Within DFT (r2SCAN), Rh₂Ta in Cmmm, orthorhombic (+1.5% biaxial strain in the (100) plane) (remark: doubtful) is found to have a strain-induced change in total energy of 7.283 meV per atom.